crystal & system & functional & remark & result \\
\hline
formation of [Ru(C$_3$H$_2$O$_4$)$_2$(H$_2$O)$_2$]²⁻ from [Ru(C$_3$H$_2$O$_4$)(H$_2$O)$_4$] and C$_3$H$_2$O$_4$²⁻ with release of 2 H$_2$O in aqueous solution & ligand, in any protonation state: malonate & ωB97M-V/SMD//B3LYP-D4 with 12 explicit outer waters & this method missed its lab check; the method's mean absolute error on like measurements is 2.5 log units & binding constant expressed as log10 K at 25 °C 3.1; standard reaction Gibbs energy at 25 °C -17.8 kJ/mol \\
displacement of 2 H$_2$O from aqueous [Ir(H$_2$O)$_6$]³⁺ by one C$_2$O$_4$²⁻ ion to form [Ir(C$_2$O$_4$)(H$_2$O)$_4$]⁺ & ligand, in any protonation state: oxalate & r2SCAN-D4/SMD//B3LYP-D4 with 12 explicit outer waters & the same calculation in ωB97M-V/SMD missed its lab check; the method's mean absolute error on like measurements is 2.9 log units & binding constant expressed as log10 K at 25 °C 13.1 \\
the aqueous equilibrium [Ti(H2O)6]³⁺ + NH2OH ⇌ [Ti(NH2OH)(H2O)5]³⁺ + H2O & ligand, in any protonation state: hydroxylamine & PBE0-D3(BJ)/SMD//B3LYP-D4 with 12 explicit outer waters & the same calculation in ωB97M-V/SMD missed its lab check; the method's mean absolute error on like measurements is 3.3 log units & binding constant expressed as log10 K at 25 °C 4.2 \\
the aqueous equilibrium [Ga(H2O)6]³⁺ + C8H4O4²⁻ ⇌ [Ga(C8H4O4)(H2O)4]⁺ + 2 H2O & ligand, in any protonation state: phthalate & ωB97M-V/SMD//B3LYP-D4 with 12 explicit outer waters & this method missed its lab check; the method's mean absolute error on like measurements is 2.5 log units & binding constant expressed as log10 K at 25 °C 3.8; standard reaction Gibbs energy at 25 °C -21.7 kJ/mol \\
[Bi(C$_3$H$_4$N$_2$)(H$_2$O)$_7$]³⁺ + C$_3$H$_4$N$_2$ ⇌ [Bi(C$_3$H$_4$N$_2$)$_2$(H$_2$O)$_6$]³⁺ + H$_2$O in water & ligand, in any protonation state: pyrazole & PBE0-D3(BJ)/SMD//B3LYP-D4 with no outer waters & the same calculation in ωB97M-V/SMD missed its lab check; the method's mean absolute error on like measurements is 10.0 log units & binding constant expressed as log10 K at 25 °C -0.8 \\
aqueous complexation reaction [Ti(H$_2$O)$_6$]³⁺ + NO$_3$⁻ = [Ti(NO$_3$)(H$_2$O)$_5$]²⁺ + H$_2$O & ligand, in any protonation state: nitrate & r2SCAN-D4/SMD//B3LYP-D4 with no outer waters & the same calculation in ωB97M-V/SMD missed its lab check; the method's mean absolute error on like measurements is 10.1 log units & binding constant expressed as log10 K at 25 °C 8.2 \\
aqueous-phase conversion of [Mo(H$_2$O)$_6$]³⁺ to [Mo(C$_2$H$_4$NO$_2$)(H$_2$O)$_4$]²⁺ by uptake of C$_2$H$_4$NO$_2$⁻ and loss of 2 H$_2$O & ligand, in any protonation state: glycinate & r2SCAN-D4/SMD//B3LYP-D4 with 12 explicit outer waters & the same calculation in ωB97M-V/SMD missed its lab check; the method's mean absolute error on like measurements is 2.9 log units & binding constant expressed as log10 K at 25 °C 8.3 \\
the aqueous equilibrium [VO(H2O)5]²⁺ + H2PO4⁻ ⇌ [VO(H2PO4)(H2O)4]⁺ + H2O & ligand, in any protonation state: phosphate & PBE0-D3(BJ)/SMD//B3LYP-D4 with 12 explicit outer waters & the same calculation in ωB97M-V/SMD missed its lab check; the method's mean absolute error on like measurements is 3.3 log units; a structure keeps a stray imaginary mode & binding constant expressed as log10 K at 25 °C 3.4 \\